Calculated properties

At the r²SCAN+rVV10 level, rubidium barium indium iodide (RbBaInI₄) [Cc, no. 9] shows a magnetic moment of 0.0 μ_B/atom.
At the G0W0 with spin-orbit coupling level, KAsH₂ [P2₁/m, no. 11] shows a computed band gap Eg of 4.1 eV.
According to linear response in PBEsol, C11b Zr₂Pd has a λ of 0.42.
At the HSE06 level, IrAsSe [Pmn21] shows a computed direct band gap of 2.46 eV.
According to r2SCAN, LiGaH4 [I-4] has a Raman shift of the strongest line from 1500 to 3000 cm⁻¹ of 1903 1/cm, a Raman scattering efficiency of the strongest peak in the 1500–3000 cm⁻¹ range of 347.5 10⁻⁹ per cm and steradian, a total Raman dS/dΩ (non-LO modes, 1500–3000 cm⁻¹) of 519.5 10⁻⁹ per cm and steradian and a peak area of the strongest Raman mode in the 1500–3000 cm⁻¹ region normalized to the area of the entire spectrum of 43 %.
At the r²SCAN+rVV10 level, indium gallium selenide (InGa₂Se₃) [P1, no. 1] shows an enthalpy of formation of -0.7 eV per atom.
At the PBE level, rhodium aluminum silicide (Rh₂AlSi) [Fm3̄m, no. 225] shows a mass density of 8.14 g cm⁻³, a formation energy ΔEcp relative to the most competing phases of 155 meV atom⁻¹, a crystal binding energy relative to isolated atoms of 5.65 eV per atom and an electronic density of states at the Fermi level N(EF) of 1.13 per eV per atom.
In the lab, PbGeS3 (monoclinic, P21/c) shows a density of 5.05 g/cm³. At the r2SCAN level, PbGeS₃ [P2₁/c, no. 14] shows a mass density of 4.17 g cm⁻³, a formation energy ΔEcp relative to the most competing phases of 61 meV atom⁻¹ and a crystal binding energy relative to isolated atoms of 3.60 eV per atom.
According to r2SCAN, GeF4 [I-43m] has an enthalpy of formation of -2.5 eV per atom.
At the r2SCAN level, nickel phosphide (NiP₈) [C2/m, no. 12] shows an enthalpy of formation of -0.1 eV per atom.
At the r2SCAN level, LaB₂N₃ [Cm, no. 8] shows a static k value of 14.
As measured, Na3PO4 (tetragonal, P-421c) has a formation enthalpy of -1917 kJ/mol (298 K). According to r2SCAN, Na₃PO₄ [I4̄2m, no. 121] has an enthalpy of formation of -2.3 eV per atom.
At the PBEsol level, NaSrBrCl₂ [P6₃mc, no. 186] shows a minimum principal converse piezoelectric coefficient d with the field along the polar axis of -12.6 pC/N, a max. thickness-shear k² of 15.2 %, a maximum e31,f of 0.39 C/m² and a largest ratio of the squared effective piezoelectric coefficient e31,f to the absolute permittivity of 1.7 GPa.
According to r2SCAN, potassium indium sulfide (KInS₂) [R3̄m, no. 166] has an enthalpy of formation of -1.1 eV per atom.
According to HSE06, of the electrons alone, at long wavelengths, BiHg2BeF7 [P1] has a birefringence of 0.269 and a refr. index of 1.711.
According to a learned potential, on a structure that the potential relaxed and DFT didn't, Li3Pd3Ga2SnGe3 [Pbam] has an equilibrium volume V0 from ML force field relaxation only (no DFT relaxation) of 16.10 Å³ per atom, an energy of formation ΔEf from a machine-learned interatomic potential at the geometry optimized with that potential rather than DFT of -0.445 eV per atom and a MLIP energy above competing phases (MLIP-relaxed structure, no DFT relaxation) of 59 meV atom⁻¹.